Computed values

the gas-phase reaction BiPhCl2 → BiCl2 + Ph by PBE0-D3(BJ) -> Bi-C distance to the leaving ligand in the reactant 2.223 Å, total Wiberg-Mayer bond order to the leaving ligand 0.90, relaxed force constant of the bond that breaks 199 N/m, Bader charge on the leaving ligand in the reactant -0.28 e, electronic dissociation energy to unrelaxed fragments 270 kJ/mol